Simulation summary

Zr substituting for Ni at the Σ5 (210)[001] symmetric tilt grain boundary in CsCl-type NiAl, 0 K tensile test normal to the grain boundary with no lateral cell relaxation, one Zr atom for every 0.37 nm² of boundary, 88-site bicrystal model measuring 5.7 Å in its narrowest direction with a boundary every 14 Å by r2SCAN (remark: not checked against measurements) -> last normal stress before it first gives way 9.1 GPa
Pb substituting for Al at the Σ9 (221)[1-10] symmetric tilt grain boundary in fcc Al, one Pb atom per 0.48 nm² of boundary, pulled along its normal at 0 K with the lateral lattice held, 80-site bicrystal 5.6 Å across at its narrowest with boundaries 14 Å apart by r2SCAN (remark: not checked against measurements) -> last normal stress before it first gives way 1.5 GPa